Computed values

With r2SCAN+rVV10, we obtain for SnMo₃Se₂Te₆ (P3m1) a ΔH_f of -0.26 eV atom⁻¹.
Calculations on Ti₃Nb₂Ru₃ (Cmmm) (+4.5% shear strain between [010] and [100]) with DFT-r2SCAN yield a mean NN distance of 2.630 Å, a minimum first-shell distance around Ru of 2.628 Å and a maximum distance from Ru to its first-shell neighbors of 2.756 Å.